crystal	space group	case	method	remark	result
the reaction MoOCl4* + B* → MoOCl3* + BCl* on Mo(110)	-	-	optB88-vdW//rev-vdW-DF2	this method puts whole depositions too far uphill	reaction energy (each species adsorbed separately) -0.38 eV
gas-phase negative ion formation via e⁻ + NH2Cl → NH2 + Cl⁻	-	-	CCSD(T)//ωB97X-D3(BJ)	not checked against measurements	thermochemical threshold energy at 0 K -1.01 eV
the aqueous cleavage of the Ge-N bond of Ge(OH)3-NH2 (a cluster model of the oxidised surface of a nitride of Ge) by HF with H3O⁺	-	3 further explicit waters, etchant at 1 mol/L, its parts already together, associative path	r2SCAN-D4/SMD//B3LYP-D4	this method missed its lab check	Gibbs energy of the reactant complex relative to the separated reactants (25 °C) -21.2 kJ/mol; Gibbs energy of the intermediate relative to the separated reactants (adduct, 25 °C) -65.6 kJ/mol; Gibbs energy of the second transition state relative to the separated reactants (Ge-N breaks, 25 °C) -7.9 kJ/mol; Gibbs energy of the product complex relative to the separated reactants (25 °C) -71.5 kJ/mol
gaseous TiCpF	-	name: (cyclopentadienyl)fluorotitanium	ωB97M-V without VV10//ωB97X-D3(BJ)	not checked against measurements	mean static electronic polarizability 12.9 Å³
isolated Si⁰–As⁰ atom pair	-	zero of energy at infinitely separated atoms, lowest electronic state obtained	scalar-relativistic ωB97M-V	not checked against measurements	interaction energy (0.2 Å apart) 8778.8 eV; interaction energy (0.25 Å apart) 5491.0 eV; interaction energy (0.3 Å apart) 3572.7 eV; interaction energy (0.35 Å apart) 2412.9 eV; interaction energy (0.4 Å apart) 1696.5 eV; interaction energy (0.45 Å apart) 1237.4 eV
SiH3Cl on the bare (001) surface of TiSi2 in the C54 structure	-	adsorbed as the whole molecule, 0.64 per square nanometre	optB88-vdW	not checked against measurements; the slab relaxes otherwise than in r2SCAN+rVV10; the thin slab distorts; the surface is metastable, as it has a lower form; at best metastable, as a reacted form is lower in r2SCAN+rVV10	adsorption energy (negative if bound) -1.18 eV
Si-O bond breaking (Zr silicate cluster: Si(OH)3-OZr(OH)3, etching species: OH⁻, solvent: water)	-	1 M etchant, 3 more waters treated explicitly, associative channel	LC-ωPBE-D3(BJ)/SMD//B3LYP-D4	this method missed its lab check; the metal has fewer neighbors than in many solids, so may react far more easily than its film; the metal may hold too few waters; forms with a further bridge, which can be much lower, were left out	Gibbs energy barrier at 25 °C (largest rise from the reactants or any minimum reached first) 77.2 kJ/mol; log10 of the Eyring rate per bond in s⁻¹ (25 °C, 1 mol/L of etchant) -0.7
wurtzite GaN with Sr on 12.5% of the cation sites and Sn on 12.5% of the cation sites	-	stress-free, one quasi-random Ga36Sr6Sn6N48 cell	r2SCAN	not checked against measurements; the gap is narrow, which makes responses unsure	longitudinal sound speed along c at open circuit 6.84 km/s
interstitial B at the coincidence interface of Al3Sc(111) with O-terminated α-quartz SiO2(0001)	-	one solute atom per 0.87 nm², matched at 3:4 surface cells, rotated by 30°, SiO2 strained by 1.7% and 1.7%	RPBE	the same calculation in r2SCAN missed its lab check; an idealized interface, with no sites tried inside the SiO2; the partner has distorted; a lower structure may exist; the conductor would break within itself first; the fracture surfaces are metastable; the bare oxygen-rich face may have a lower form	Rice-Wang change in the work of separation per solute atom (negative if embrittling) (solute on the Al3Sc fracture surface) 0.48 eV
bare W(110)	-	surface W atom (bonded to 10 W, and to 2 C of the adsorbate; 0.1 Å above the adsorbate-free surface's top heavy atom) beside intact adsorbed hexafluoroacetylacetone (enol), coverage 0.88 per nm²	r2SCAN on r2SCAN+rVV10 geometries	-	Bader charge of W (ground state) 0.26 e; Bader charge of W (with the core hole, counting its charge) -0.32 e
otherwise H-covered Si(001)-(2×1) with SB steps (rebonded)	-	reaction SiCl2(g) → SiCl2* (addition to dangling bonds; the Si atom bridges the two sites) at the two atoms of the upper terrace's last dimer (bare Si and bare Si), 4.73 nm² surface cell	rev-vdW-DF2//r2SCAN+rVV10	not checked against measurements	reaction energy (from the separated reactants to the product) -2.41 eV
Cu(111) (clean surface)	-	reaction BuCCH → C6H9* + H* (by C-H scission; BuCCH = 1-hexyne), 0.88 nm² supercell	r2SCAN+rVV10	not checked against measurements	reaction energy (from the separated reactants to the adsorbed products) -1.56 eV
H⁺ dissociation from C2H5N4⁺ (the conjugate acid of C2H4N4) in aqueous medium	-	ligand, in any protonation state: 3-amino-1,2,4-triazole	PBE0-D3(BJ)/SMD//B3LYP-D4 with 12 explicit outer waters	the method's mean absolute error on like measurements is 1.6 log units	pKa at 25 °C 4.0
cubic Al2Pt	Fm-3m, No. 225	O at a vacancy trap on the Al sublattice, 3-fold Al-coordinated O, one Pt atom transferred from the Pt to the Al sublattice	PBEsol on rescaled r2SCAN geometries	not checked against measurements; a lower, broken-up form of the interstitial isn't counted	binding energy of interstitial O to the vacancy (positive if they attract, without zero-point energy) 1.12 eV; binding energy of interstitial O to the vacancy (positive if they attract, with zero-point energy from r2SCAN) 1.12 eV
fluorinated wurtzite ZnO(10-10), with 11.9 F per nm²	-	surface O atom (bonded to 2 Zn, and to Mo of the adsorbate; 1.7 Å below the adsorbate-free surface's top heavy atom) beside reacted MoO2Cl2 (split into ClMoO2 (on F, O and Zn) and Cl (on Zn)), adsorbate coverage of 0.75 per nm²	PBEsol ΔSCF on r2SCAN+rVV10 geometries	its lab check passed, but had no case like this; the surface is metastable, as it has a lower form; other products may be lower	core-level O 1s binding energy (from the vacuum level of the adsorbate-free surface, calibrated to one measured line) 537.92 eV; core-level O 1s binding-energy shift (relative to the substrate's own line) 0.73 eV
HfCo6Ge6	P6/mmm	r2SCAN structure	r2SCAN with spin–orbit coupling	-	product ρλ of resistivity and mean free path (constant mean free path, along a) 32.5 ×10⁻¹⁶ Ω m²; product ρλ of resistivity and mean free path (constant mean free path, along c) 8.07 ×10⁻¹⁶ Ω m²; product ρλ of resistivity and mean free path (constant mean free path, from the conductivity's mean over directions) 16.2 ×10⁻¹⁶ Ω m²
gas-phase negative ion formation via e⁻ + WCl3(OH) → WCl2(OH) + Cl⁻	-	-	r2SCAN-D4//ωB97X-D3(BJ)	not checked against measurements	thermochemical threshold energy at 0 K 0.33 eV
amorphous oxide of In and Ga in the atomic ratio 3:1	-	O atom (bonded to 4 In; 3.80 Å from the defect) at interstitial H (charge +1; as a hydroxyl; nearest metals In at 2.5 Å, In at 2.7 Å, In at 2.7 Å, In at 2.9 Å and In at 3.0 Å)	r2SCAN	such values missed their lab check; a learned potential made the glass; includes a lasting rearrangement of the glass	quadrupole coupling C_Q of ¹⁷O -2.27 MHz; field-gradient asymmetry η 0.56
gas-phase dissociative ionization e⁻ + Al(allyl)2 → Al(allyl)⁺ (rearranged) + allyl + 2 e⁻	-	-	CCSD(T)//ωB97X-D3(BJ)	not checked against measurements	thermochemical threshold energy at 0 K 8.84 eV
wurtzite polymorph of AlN	-	(0001) film, equibiaxial strain -2%, lowest known unconstrained path from this search for polarization switching in 48 f.u.	r2SCAN+rVV10	not checked against measurements	switching barrier 106.1 meV per formula unit
anatase TiO2	I41/amd	interstitial H, charge +1	r2SCAN	such values missed their lab check	initial-state O 1s binding-energy shift from the perfect crystal (mean over 2 atoms 3.2 Å from the defect's centre) 0.06 eV; initial-state O 1s binding-energy shift from the perfect crystal (one atom 3.7 Å from the defect's centre) 0.14 eV; initial-state O 1s binding-energy shift from the perfect crystal (mean over 2 atoms 4.0 Å from the defect's centre) 0.25 eV; initial-state O 1s binding-energy shift from the perfect crystal (one atom 4.4 Å from the defect's centre) 0.24 eV
non-crystalline In–Ga–Zn oxide with [In]:[Ga]:[Zn] = 4:2:3	-	In atom (bonded to 6 O; 2.58 Å from the defect) at interstitial H (charge +1; as a hydroxyl; nearest metals Zn at 2.2 Å, Zn at 2.6 Å, In at 2.6 Å, In at 2.7 Å and In at 2.8 Å)	LAK on r2SCAN geometries	such values missed their lab check, which had only other elements; a learned potential made the glass	quadrupole coupling C_Q of ¹¹⁵In 193 MHz
polar orthorhombic (Pca21) ZrO2 with Ce on 6.25% of the cation sites	-	(001) film at +1% biaxial strain, one quasi-random Zr30Ce2O64 cell, single domain, axis 1 the long one and 3 along the polarization as counted from fluorite	PBEsol	not checked against measurements	elastic constant C44 77 GPa; elastic constant C55 72 GPa; elastic constant C66 103 GPa
tetragonal HfSiO4	I41/amd, No. 141	vacancy–hydrogen complex (Va_O–H_i), C1 geometry, q = -3	HSE06 at r2SCAN's lattice	-	bond length H-Si (at the defect) 1.753 Å